Simulation summary

r²SCAN+U predicts that Mn₁₅Si₁₇O₄₈ (011) (P1) (remark: may be polar) has a surface energy γ of 1.02 J/m2.
DFT (r2SCAN) gives ScPt₄Zn₃ (P4/mmm) an E_f of -0.79 eV/atom.
DFT (r2SCAN) predicts that CsKCuPO₄ (P2₁2₁2₁) has a bulk modulus K of 18 GPa.
DFT (r2SCAN) predicts that NdPaO₄ (P4/mmm) has a bulk modulus K of 167 GPa.
DFT (r2SCAN) predicts that YPaAs₂ (R-3m) has a magnetic moment of 0.00 Bohr magnetons per atom.
DFT (PBEsol) predicts that Sr3NTe (Pm-3m) has a density of 4.94 g/cm3, a ΔE vs. competing phases of 111 meV/atom and a Fermi-level density of states of 0.42 per eV per atom.
r²SCAN+rVV10 gives Bi2Nb4O13 (Cmc21) a density of 7.01 g/cm3, a ΔE vs. competing phases of 48 meV/atom and a cohesive energy per atom of 6.13 eV/atom.
DFT (r2SCAN) gives Li₁₁N₄H (0001) (P6₃mc) a surface energy γ of 0.62 J/m2.
DFT (r2SCAN) predicts that Ba₈Hf₃Ta₄O₂₄ (I4/mmm) has a bulk modulus K of 151 GPa.
DFT (r2SCAN) predicts that Ba₃Sc₂HfO₈ (P4/mmm) has a bulk modulus K of 130 GPa.
hybrid DFT (HSE06) predicts that Y₁₁W₁₂SiO₄₈ (P1) has a density of 7.08 g/cm3 and a ΔE vs. competing phases of 172 meV/atom.
DFT (r2SCAN) gives NaIrS₂ (P-3m1) a magnetic moment of 0.00 Bohr magnetons per atom.
DFT (r2SCAN) predicts that DyPtIn (P-62m) has a bulk modulus K of 112 GPa.
r²SCAN+rVV10 predicts that InGa3S6 (Pc) has a shear modulus of 23 GPa and an E-modulus of 57 GPa.
the study of a defect (r²SCAN+rVV10, against HSE06's band edges, with one trapped carrier's self-interaction removed) gives O-site N in HfSnO₃ (P2₁/c) a ΔE_f of the defect at midgap under optimal growth conditions for its formation of 1.52 eV.
DFT (r2SCAN) gives Nb3Ru (P4/mmm) a bulk modulus K of 211 GPa.
r²SCAN+rVV10 gives KLiAgSbSe₄ (101) (I-4) a surface energy γ of 0.35 J/m2.
DFT (r2SCAN) gives an interstitial He atom in Bi₃GeVMoO₁₂ (Cc) a single-atom helium binding energy in the host of -0.92 eV, an effective volume of one added helium atom of 5.5 Å³ and a Δμ_tot of the cell upon incorporation of a single He atom of 0.00 μB.
DFT (r2SCAN) gives Ni₄GaSi₇ (P-43m) a magnetic moment of 0.00 Bohr magnetons per atom.
DFT (r2SCAN) predicts that NdSbSiO₆ (P312) has an E_f of -2.66 eV/atom.
DFT (r2SCAN) predicts that Fe₁₂CN₂ (20-21) (P312) has a surface energy γ of 2.07 J/m2.
r²SCAN with independent particles and HSE06's gap, at long wavelengths predicts that Sr₂CaZnGaAsO₄ (P4/nmm) (gap: HSE06, wavelength: 589, thickness: 500) has a long-wavelength refractive index (IPA) of 2.36 and an IPA birefringence Δn(0) in the static limit of 0.027.
r²SCAN+rVV10 gives Sc₃SbTe₂ (Immm) a cell volume per atom of 25.2 Å³ per atom.
DFT (r2SCAN) predicts that Ga2O3 (Pbcn) has a magnetic moment of 0.00 Bohr magnetons per atom.